Simulation summary

distrontium cuprate [Immm], on the lattice of Ca2CuO3; GGA-PBEsol; ⟨d<sub>NN</sub>⟩ 2.039 Å; average distance from the Sr site to its 7 nearest neighbors 2.447 Å
Sn2Si3Ge5 [I-4m2], +3% biaxial strain in the (100) plane, other dimensions held; GGA-PBEsol; ⟨d<sub>NN</sub>⟩ 2.522 Å; shortest Sn–X distance (X in the first shell) 2.636 Å; largest Sn–ligand distance in the first coordination shell 2.656 Å